Simulation summary

Ca3Hf5N8 (calcium hafnium nitride) (space group R-3m); r2SCAN; lowest of the three principal plasma energies 4.75 eV; intermediate-to-maximum principal plasma frequency ratio 1; integrated solar absorptance A_sol of an optically flat surface 53 %; luminous transmittance in daylight (10 nm film) 93 %; negative of the ratio of the real to the imaginary part of the permittivity at 633 nm 0.00; optical reflectivity at a wavelength of 633 nm 4 %